In2Au3Ag2 (C2/m, #12)
functional: r2SCAN
volume-normalised absorption cross-section of a small spherical particle in water over 400–700 nm: 15 μm²/μm³
volume-normalised absorption cross-section of a small spherical particle in water over 700–1350 nm: 2.3 μm²/μm³

GaMn2B2 (Cmmm, #65)
functional: r2SCAN
volume-normalised absorption cross-section of a small spherical particle in water over 400–700 nm: 15 μm²/μm³
volume-normalised absorption cross-section of a small spherical particle in water over 700–1350 nm: 6.3 μm²/μm³

AuPd4La (F-43m, #216)
functional: r2SCAN
volume-normalised absorption cross-section of a small spherical particle in water over 400–700 nm: 14 μm²/μm³
volume-normalised absorption cross-section of a small spherical particle in water over 700–1350 nm: 6.0 μm²/μm³

HgLaGe (C2/m, #12)
functional: r2SCAN
volume-normalised absorption cross-section of a small spherical particle in water over 400–700 nm: 15 μm²/μm³
volume-normalised absorption cross-section of a small spherical particle in water over 700–1350 nm: 6.1 μm²/μm³

Al2Ca2BaGe2 (Immm, #71)
functional: r2SCAN
volume-normalised absorption cross-section of a small spherical particle in water over 400–700 nm: 11 μm²/μm³
volume-normalised absorption cross-section of a small spherical particle in water over 700–1350 nm: 4.7 μm²/μm³

Al6IrGe2 (P-62m, #189)
functional: r2SCAN
volume-normalised absorption cross-section of a small spherical particle in water over 400–700 nm: 7.0 μm²/μm³
volume-normalised absorption cross-section of a small spherical particle in water over 700–1350 nm: 4.0 μm²/μm³

Fe5V4Ti (P4/mmm, #123)
functional: r2SCAN
volume-normalised absorption cross-section of a small spherical particle in water over 400–700 nm: 11 μm²/μm³
volume-normalised absorption cross-section of a small spherical particle in water over 700–1350 nm: 5.9 μm²/μm³

GaZr6P2 (P-62m, #189)
functional: r2SCAN
volume-normalised absorption cross-section of a small spherical particle in water over 400–700 nm: 15 μm²/μm³
volume-normalised absorption cross-section of a small spherical particle in water over 700–1350 nm: 3.2 μm²/μm³